With harmonic transition-state theory on r2SCAN+rVV10//rev-vdW-DF2, we obtain for the reaction SiCl* + H* → HCl* + Si* on Si-terminated tetragonal MoSi2(112) precovered with 14.5 O per nm² (in-plane cell area 1.24 nm²) (remark: the same calculation in rev-vdW-DF2 missed its lab check on clean surfaces' barriers; the surface itself rearranges; the layer rearranges into a higher form than its reference, and a lower one may exist; the layer has a lower arrangement that the search missed; the barrier may be too high, as the path starts above the reactants' lowest state; may include a further rebuilding of the surface) a log10 of the backward rate constant in s⁻¹ (300 °C, per site at unit coverages) of -4.8.

Calculations on the reaction BH2OC(CH3)(CHC(CH3)(O))* → BHOC(CH3)(CHC(CH3)(O))* + H* on Ir(211) with harmonic transition-state theory on rev-vdW-DF2 (remark: this method missed its lab check on barriers; the path may not begin at the reactant's pose; no saddle, as the path falls straight to the products) yield a log10 of the backward rate constant in s⁻¹ (300 °C, per site at unit coverages) of 5.9 and a log10 of the reaction probability per collision from the gas (300 °C) of 0.0.